First-principles data

Q: What does hybrid DFT (HSE06) give for La5YSb6 (C2/m)?
A: The theoretical band gap is 0.00 eV.